Sc3Ru2Pt (P4/mmm) by WC (remark: doubtful: it includes the strain energy of another functional's geometry) → enthalpy of formation -0.86 eV per atom
Y4SiO8 (C2/m) by LDA (remark: doubtful: it includes the strain energy of another functional's geometry) → enthalpy of formation -3.68 eV per atom
Cu2HPSe4 (No. 1) by PET-OMat-S (machine-learned potential) → enthalpy of formation -0.09 eV per atom
K2Se5 (No. 12) by AM05 (remark: doubtful: it includes the strain energy of another functional's geometry) → enthalpy of formation -0.58 eV per atom